DFT-HSE06 predicts that an O vacancy with 2 N in place of 2 O beside it near the interface of Al2O3 on cation-terminated In0.5Ga0.5As(001) (0.1 Å into the In0.5Ga0.5As from interface 1, the upper cation-terminated (001) face of In0.5Ga0.5As against Al2O3) (remark: one site in one model; not checked against measurements) has a passivation reaction energy (negative if exothermic) exchanging atoms with N2 molecules and O2 molecules (Fermi level at mid-gap of In0.5Ga0.5As) of 8.48 eV.